## C6H6 adsorbed on the Mo (111) facet
rev-vdW-DF2 results
ΔZPE_ads: -0.14 eV
net adsorbate charge (Bader partitioning of the electron density): -1.13 e
ΔΦ (after minus before adsorption) at one adsorbate per 1.2 nm²: -0.43 eV
harmonic ν_max of the adsorbate: 3011 cm-1